{"compound": "ordered Mg2Ge0.5Si0.5", "space_group": "R-3m", "system": "temperature: 300, bands: hse06, carriers: holes, doping: 19", "method": "AMSET without the carriers' screening of phonons (r²SCAN's bands fitted to HSE06's, without spin-orbit coupling)", "S (AMSET, p = 10¹⁹ cm⁻³, T = 300 K) [μV/K]": 343, "maximum p-type power factor at 300 K from AMSET [μW/(cm K²)]": 38.2, "maximum p-type power factor along the best axis at 300 K from AMSET [μW/(cm K²)]": 38.4, "ratio of the maximum p-type power factor along the best axis to the worst-axis power factor at the same carrier concentration (AMSET, 300 K)": 1.0, "figure of merit zT at 300 K and optimal hole doping, using an assumed value of κ_l": 0.74}